Calculated properties

| crystal | space group | case | theory | remark | result |
|---|---|---|---|---|---|
| orpiment (arsenic trisulfide) | - | As-on-S antisite defect (As_S), Wyckoff position 4e at (0.06, 0.71, 0.12) | HSE06 hybrid DFT | - | transition level above valence band (+3/+1) 0.45 eV; transition level below conduction band (+3/+1) 2.27 eV; transition level above valence band (+1/0) 0.47 eV; transition level below conduction band (+1/0) 2.25 eV; transition level above valence band (0/-1) 1.42 eV; transition level below conduction band (0/-1) 1.30 eV |
| YAgSe2 | P212121 | (011) surface, ending in Ag over Se | r2SCAN meta-GGA | - | empty surface states below conduction bottom 0.18 eV; tensile surface stress averaged over directions -0.3 N/m |
| La2ZrS5 | Pnma | (011) surface, ending in La over S | r2SCAN meta-GGA | - | surface energy 0.62 J/m2 |
| orthorhombic bismuth vanadate | - | vanadium vacancy (Vac_V), Δμ at the growth limit of lowest defect ΔHf | r²SCAN with HSE06 band edges | further charges may be stable | formation energy with Fermi level at valence band top (charge +3) 0.96 eV; formation energy with Fermi level at valence band top (charge +2) 1.64 eV; formation energy with Fermi level at valence band top (charge +1) 3.17 eV; formation energy with Fermi level at valence band top (charge 0) 4.89 eV; formation energy with Fermi level at valence band top (charge -1) 6.51 eV; formation energy with Fermi level at valence band top (charge -2) 8.65 eV |
| tetragonal ordered BeTe0.75Se0.25 | #115 | N-on-Te substitution (N_Te), 2f position, fractional coordinates 0.5, 0.5, 0.26, optimal growth conditions for forming this defect | r²SCAN with HSE06 band edges | - | formation energy with Fermi level in mid gap 1.52 eV |
| hexagonal Tb3CuSnS7 | #173 | Tb vacancy (V_Tb) | HSE06 hybrid DFT | 4f levels left out | transition level above valence band (-2/-3) 1.15 eV; transition level below conduction band (-2/-3) 1.41 eV |
| orthorhombic Y2Ir5B4(001) surface | #69 | top layer YB2, then 2 Ir | r2SCAN meta-GGA | - | work function 3.06 eV |
| Mn2TiV3(PO4)6 | R3 | - | r2SCAN meta-GGA | - | magnetisation 0.13 T; spin polarisation at Fermi level -100 % |